First-principles data

Formula & Case & Method & Remark & Total kinetic energy of the slab atoms after 26.7 fs [eV] & Total kinetic energy of the slab atoms after 34.1 fs [eV] & Total kinetic energy of the slab atoms after 40.5 fs [eV] & Total kinetic energy of the slab atoms after 46.9 fs [eV] & Total kinetic energy of the slab atoms after 87.4 fs [eV] & Total kinetic energy of the slab atoms after 451.8 fs [eV] \\
\hline
hydroxylated m-HfO$_2$ ($\bar{1}$11) bearing 2.3 on-top OH/nm² and 2.3 bridge-bonded OH/nm² & one impact of a neutral 50 eV Ar atom, incident along the normal, aimed at a point 0.1 Å from the highest Hf atom, on a line that passes 1.78 Å from O 0.7 Å below the top and 0.10 Å from Hf 1.7 Å below the top, slab at 0 K, depths below the host's highest atom, negative above it & r2SCAN molecular dynamics & the pseudopotentials make the closest collision's repulsion too high; the total energy wasn't well conserved; one trajectory, not a mean & 23.06 & 25.47 & 24.01 & 22.71 & 11.70 & 10.11 \\